Calculated properties

1. Zn2ZrSc2 (space group No. 63): DFT (r2SCAN) per-atom electron population of the occupied Sc(3d) states 2.1, centroid of the occupied Sc 3d PDOS (EF = 0) -1.29 eV, per-atom electron population of the occupied Zr(4d) states 3.4, centroid of the occupied Zr 4d PDOS (EF = 0) -1.40 eV, per-atom electron population of the occupied Zn(3d) states 9.9, centroid of the occupied Zn 3d PDOS (EF = 0) -7.21 eV
2. PuK2RbI6 (space group No. 146): r²SCAN+rVV10 energy separation to the next valence band of the same spin 0.19 eV, separation of the valence-band edges of the two spin channels 1.05 eV
3. FeYBC (space group No. 129): DFT (r2SCAN) magnitude of e²qQ/h at the B site 2.09 MHz, highest B NQR frequency 1.04 MHz, electric field gradient Vzz at C -2.93 ×10²¹ V/m², C quadrupolar asymmetry parameter ηQ 0.00
4. C18H18N2O (space group No. 4): r²SCAN+rVV10 per-atom electron population of the occupied C(2p) states 2.8, centre of gravity of the occupied C 2p states with respect to the top of the valence band -5.09 eV, per-atom electron population of the occupied H(1s) states 0.7, centre of gravity of the occupied H 1s states with respect to the top of the valence band -5.70 eV, per-atom electron population of the occupied O(2p) states 4.6, centre of gravity of the occupied O 2p states with respect to the top of the valence band -4.36 eV